compound & method & Ea relative to separately adsorbed reactants [eV] \\
\hline
reaction CH₂C(C)O* + O* → CHC(C)O* + OH* on the Rh(211) surface & RPBE//rev-vdW-DF2 & 1.95 \\